| Formula | Space group | System | Method | Substitutional energy [eV] |
|---|---|---|---|---|
| monoclinic Ga3Al2As4Sb | Cm | point defect Ge_Ga (site 3 of 3), 1 out of 9 | PET-OMAD-S (machine-learned potential) | 0.89 |